Calculated properties

- reaction cyclo[C(CH2CH3)CH2CH2CHCH]* → EtCpH* + H* on Al/Ru-terminated RuAl(110), EtCpH: 1-ethylcyclopentadiene: optB88-vdW//rev-vdW-DF2 (remark: not checked against measurements) reaction energy with each species adsorbed separately -0.36 eV